DFT results

* B20 CoSi, substitutional Cu on the Si site, substituted fraction x = 1/16: r2SCAN+rVV10 energy of substitution 1.68 eV